Calculated properties

Al(C2H5)(EtCp) adsorbed on Al/Ir-terminated IrAl(110)
functional: rev-vdW-DF2
closest Al(ads)–Ir(surf) contact: 2.53 angstrom
shortest bond between an Al atom of the adsorbate and an Al atom of the surface: 2.56 angstrom
closest C(ads)–Ir(surf) contact: 2.22 angstrom
closest C(ads)–Al(surf) contact: 2.24 angstrom
longest Al-C bond length in the adsorbate: 2.27 angstrom
r_max(C–C), adsorbate-internal bonds: 1.54 angstrom